1. reaction 3 MoO2Br2(g) + 4 SiH4(g) → Mo(s) + 2 MoOBr3(g) + 4 SiO(g) + 8 H2(g): RPBE//rev-vdW-DF2 (remark: this method missed its lab check, putting depositions too far uphill) ΔE_elec of reaction 6.22 eV, reaction Gibbs energy at 200 °C with all gaseous species at partial pressures of 1 bar 1.45 eV, reaction Gibbs energy at 300 °C with all gaseous species at partial pressures of 1 bar 0.53 eV, reaction Gibbs energy at 400 °C with all gaseous species at partial pressures of 1 bar -0.40 eV
2. reaction Co(EtCp)2(g) + 4 chd(g) → Co(s) + 19/3 C6H6(g) + 6 H2(g), chd: 1,3-cyclohexadiene: optB88-vdW//rev-vdW-DF2 (remark: this method missed its lab check, putting depositions too far uphill) ΔE_elec of reaction -0.74 eV, reaction Gibbs energy at 200 °C with all gaseous species at partial pressures of 1 bar -6.05 eV, reaction Gibbs energy at 300 °C with all gaseous species at partial pressures of 1 bar -6.90 eV, reaction Gibbs energy at 400 °C with all gaseous species at partial pressures of 1 bar -7.77 eV
3. reaction 72/5 CuAl(s) + [Al(N(CH3)2)3]2(g) → 8/5 Cu9Al4(s) + Al4C3(s) + 6 AlN(s) + 9 CH4(g): RPBE//rev-vdW-DF2 (remark: this method missed its lab check, putting depositions too far uphill) ΔE_elec of reaction -16.71 eV, reaction Gibbs energy at 200 °C with all gaseous species at partial pressures of 1 bar -22.10 eV, reaction Gibbs energy at 300 °C with all gaseous species at partial pressures of 1 bar -23.03 eV, reaction Gibbs energy at 400 °C with all gaseous species at partial pressures of 1 bar -23.96 eV
4. reaction 7/11 ZrSi2(s) + SiH3N(CH3)2(g) → 1/11 Si3N4(s) + 2 SiC(s) + 7/11 ZrN(s) + 9/2 H2(g): r2SCAN+rVV10//rev-vdW-DF2 (remark: not checked against measurements) ΔE_elec of reaction -2.11 eV, reaction Gibbs energy at 200 °C with all gaseous species at partial pressures of 1 bar -4.39 eV, reaction Gibbs energy at 300 °C with all gaseous species at partial pressures of 1 bar -4.72 eV, reaction Gibbs energy at 400 °C with all gaseous species at partial pressures of 1 bar -5.06 eV
5. the reaction 5 MoOCl4(g) + 26 SiH3Cl(g) → Mo5Si3(s) + 5 SiCl4(g) + 13 SiCl2(g) + 5 SiO(g) + 39 H2(g): r2SCAN+rVV10//rev-vdW-DF2 (remark: this method missed its lab check, putting depositions too far uphill) ΔE_elec of reaction 13.41 eV, reaction Gibbs energy at 200 °C with all gaseous species at partial pressures of 1 bar -6.13 eV, reaction Gibbs energy at 300 °C with all gaseous species at partial pressures of 1 bar -9.76 eV, reaction Gibbs energy at 400 °C with all gaseous species at partial pressures of 1 bar -13.42 eV
6. reaction 3/2 Al(C2H5)3(g) + IrCl(CO)3(g) → IrAl(s) + 1/2 Al(C2H5)Cl2(g) + 2 C2H4(g) + 2 C2H6(g) + 3 CO(g): r2SCAN+rVV10//rev-vdW-DF2 (remark: this method missed its lab check, putting depositions too far uphill) ΔE_elec of reaction -0.83 eV, reaction Gibbs energy at 200 °C with all gaseous species at partial pressures of 1 bar -4.11 eV, reaction Gibbs energy at 300 °C with all gaseous species at partial pressures of 1 bar -4.74 eV, reaction Gibbs energy at 400 °C with all gaseous species at partial pressures of 1 bar -5.36 eV
7. overall reaction TiBr₄(g) + 4 SiH₃CH₃(g) = TiSi₂(s) + 2 SiBr₂(g) + 4 H₂(g) + 4 CH₄(g): r2SCAN+rVV10//rev-vdW-DF2 (remark: this method missed its lab check, putting depositions too far uphill) ΔE_elec of reaction 2.21 eV, reaction Gibbs energy at 200 °C with all gaseous species at partial pressures of 1 bar -0.49 eV, reaction Gibbs energy at 300 °C with all gaseous species at partial pressures of 1 bar -1.04 eV, reaction Gibbs energy at 400 °C with all gaseous species at partial pressures of 1 bar -1.59 eV
8. reaction Ti(CH3)2Cp2(g) + SiHCl3(g) + 5 H2(g) → TiSi(s) + 6 C2H4(g) + 3 HCl(g): rev-vdW-DF2 (remark: this method missed its lab check, putting depositions too far uphill) ΔE_elec of reaction 3.34 eV, reaction Gibbs energy at 200 °C with all gaseous species at partial pressures of 1 bar 1.67 eV, reaction Gibbs energy at 300 °C with all gaseous species at partial pressures of 1 bar 1.23 eV, reaction Gibbs energy at 400 °C with all gaseous species at partial pressures of 1 bar 0.81 eV